SOGGA gives V_Zn× in TiCu3Zn4 in P4/mmm (32-atom cell, μ_i = μ_i(pure element)) (remark: doubtful: it includes the strain energy of another functional's geometry) a formation energy of 1.8 eV.

GGA-PBEsol gives a neutral Ag vacancy in Fr2AgF6 in Fm-3m (36-atom cell, from the pure elements) a formation energy of 6.6 eV.